Calculations on an isolated slab with 8 metal-atom layers built from bulk ferroelectric Pca21 HfO2 in the (110) orientation (polar axis: c, surface substitution: O by NH, 1 per face, cell area: 36 Å²) with one-shot HSE06 on r2SCAN+rVV10 orbitals and geometries (remark: not checked against measurements; sensitive to the arrangement of H) yield an ionization energy shift with respect to the bare film (referenced to the bulk band edge, average of both faces) of -0.09 eV.
Calculations on a free-standing (110) film of 8 cation layers cut from monoclinic (P21/c) Hf0.5Zr0.5O2 (Hf and Zr in alternate planes, with 3 × (O replaced by NH) on each face per 38 Å² cell) with one-shot HSE06 on r2SCAN+rVV10 orbitals and geometries (remark: not checked against measurements; sensitive to the arrangement of H) yield an ionization energy shift with respect to the bare film (referenced to the bulk band edge, average of both faces) of -0.72 eV.
Calculations on a free-standing (11-20) film of 10 cation layers cut from wurtzite (P63mc) ZnO (with 4 H2O taken up on each face per 29 Å² cell) with one-shot HSE06 on r2SCAN+rVV10 orbitals and geometries (remark: not checked against measurements; some molecules are loosely bound and turn easily; sensitive to the arrangement of H) yield an ionization energy shift with respect to the bare film (referenced to the bulk band edge, average of both faces) of 0.14 eV.
With one-shot HSE06 on r2SCAN+rVV10 orbitals and geometries, we obtain for the 6-cation-layer free-standing (10-10) slab of hexagonal wurtzite AlN (P63mc) (2×1 supercell, 4 H2O adsorbed on each surface per 31 Å² cell) (remark: not checked against measurements; sensitive to the arrangement of H) an ionization energy shift with respect to the bare film (referenced to the bulk band edge, average of both faces) of 0.79 eV.
With one-shot HSE06 on r2SCAN+rVV10 orbitals and geometries, we obtain for an isolated slab with 8 metal-atom layers built from bulk ferroelectric Pca21 ZrO2 in the (101) orientation (polar axis: c, cell area: 37 Å², adsorbed H2O: 2 per face, H⁺ moved from positive to negative face: 1) (remark: not checked against measurements; sensitive to the arrangement of H) an ionization energy shift with respect to the bare film (referenced to the bulk band edge, average of both faces) of -0.61 eV.
Calculations on a free-standing (-201) nanosheet of β-Ga2O3 (C2/m) containing 6 layers of cations (indexing cell 12.2 × 3.0 × 5.8 Å, surface cell 2×1, H2O coverage per face: 4 per 45 Å²) with one-shot HSE06 on r2SCAN+rVV10 orbitals and geometries (remark: not checked against measurements; some molecules are loosely bound and turn easily; sensitive to the arrangement of H) yield an ionization energy shift with respect to the bare film (referenced to the bulk band edge, average of both faces) of -1.22 eV.
With one-shot HSE06 on r2SCAN+rVV10 orbitals and geometries, we obtain for I41/amd TiO2 (anatase) as a freestanding (001) slab 6 cation layers thick (2×2 supercell, 1 NH3 adsorbed on each surface per 57 Å² cell) (remark: not checked against measurements; sensitive to the arrangement of H) an ionization energy shift with respect to the bare film (referenced to the bulk band edge, average of both faces) of 0.89 eV.
With one-shot HSE06 on r2SCAN+rVV10 orbitals and geometries, we obtain for a self-standing CeO2(100) film of 6 cationic layers derived from the bulk Fm-3m fluorite structure (after adsorption of 2 H2O per 29 Å² on each of the two surfaces) (remark: not checked against measurements; sensitive to the arrangement of H) an ionization energy shift with respect to the bare film (referenced to the bulk band edge, average of both faces) of -1.28 eV.
With one-shot HSE06 on r2SCAN+rVV10 orbitals and geometries, we obtain for a free-standing (100) film of 8 cation layers cut from rock salt (Fm-3m) MgO (2×2 cell, with 2 HF taken up on each face per 35 Å² cell) (remark: not checked against measurements; sensitive to the arrangement of H) an ionization energy shift with respect to the bare film (referenced to the bulk band edge, average of both faces) of 1.12 eV.